When GaCu2LaSi (space group P4/nmm, #129) is calculated with DFT-r2SCAN, the zz component of the La electric-field-gradient tensor in its principal axis system is 6.76 ×10²¹ V/m², the asymmetry parameter of the electric field gradient at La is 0.00, the magnitude of the La quadrupole coupling constant is 33.7 MHz, the highest zero-field quadrupole resonance frequency of the La nuclei is 7.21 MHz, the zz component of the Ga electric-field-gradient tensor in its principal axis system is -6.02 ×10²¹ V/m² and the asymmetry parameter of the electric field gradient at Ga is 0.00. When PaRb2O4 (space group I4/mmm, #139) is calculated with DFT-r2SCAN, the perceptual lightness L* is 46, the a* coordinate in CIELAB color space is -12, the colour coordinate b* is 5 and the C* (CIELAB color) is 13. When Mn4NbTi (space group R3m, #160) is calculated with DFT-r2SCAN, the R(450 nm) is 54 %, the R(550 nm) is 60 %, the R(633 nm) is 59 % and the R(650 nm) is 59 %. We ran DFT-r2SCAN on GaNiMn2N (space group P4/mmm, #123) (remark: metallic, and in good metals electrons carry most of the heat) and found that its K/μ is 2.26, its P-wave velocity VP is 5.67 km s⁻¹, its sound velocity vT (shear mode) is 2.99 km s⁻¹, its average elastic wave velocity vm is 3.34 km s⁻¹, its θ_Debye is 438 K and its glass limit of κ_lat is 1.3 W m-1 K-1. We ran r2SCAN+rVV10 on C8H4Br6 (space group P21/c, #14) and found that its hole eff. mass (b direction) is 1.5 m0, its hole effective mass along [10−1] is 2.2 m0 and its mh* (22° from a*) is 8.6 m0. We ran DFT-r2SCAN on In4Au3PtSr2 (space group P-4m2, #115) and found that its calculated density is 9.56 g/cm3. We ran DFT-r2SCAN on Pt2Rh3Mo4 (space group C2/m, #12) and found that its ρλ along the worst axis is 12.9 ×10⁻¹⁶ Ω m². We ran DFT-r2SCAN on Al12Mg16Sr (space group I-43m, #217) and found that its mean atomic volume is 20.2 Å³/atom. When ordered Mg0.25Cd0.25Zn0.5Se (space group I-42m, #121) is calculated with r2SCAN+rVV10, the VB1–VB2 splitting is 0.00 eV. We ran DFT-r2SCAN on CuAuNb2S4 (space group P-3m1) and found that its electron density-of-states effective mass is 0.98 m0, its Nc at 300 K is 2.4e+19 cm⁻³, its energy separation to the next conduction band is 1.32 eV, its effective mass of holes is 0.66 m0, its hole density-of-states effective mass is 2.6 m0 and its hole effective density of states (Nv) at 300 K is 1e+20 cm⁻³. We ran DFT-r2SCAN on Zr3PN6 (space group Cmc21, #36) and found that its ρλ along the worst axis is 494 ×10⁻¹⁶ Ω m². We ran DFT-r2SCAN on Pt4Ca2Ge3P (space group P-4m2, #115) and found that its ρλ along the worst axis is 74.6 ×10⁻¹⁶ Ω m². We ran DFT-HSE06 on In2Ca3Br8 (space group C2/m, #12) and found that its calculated smallest direct band-gap energy Eg,dir is 4.24 eV and its calculated band gap including spin-orbit coupling is 4.17 eV. We ran DFT-r2SCAN on Pd2CoSe4 (space group Imma, #74) and found that its nearest-neighbour Co–Se distance is 2.38 angstrom and its nearest-neighbour Pd–Se distance is 2.44 angstrom. We ran r2SCAN+rVV10 shifted to the HSE06 gap on BiKS2 (space group R-3m, #166) and found that its refractive index in the long-wavelength limit is 2.73, its high-frequency dielectric constant ε∞ is 7.45, its refractive index at 589 nm is 3.03, its long-wavelength birefringence is 0.250, its Δn at 589 nm is 0.367 and its photon energy at which the direct absorption coefficient reaches 1 μm⁻¹ is 2.70 eV. When IrZr2Si (space group P21/m, #11) is calculated with DFT-r2SCAN, the ε1 at 633 nm is -1.9 and the imaginary part of the dielectric function at 633 nm is 18.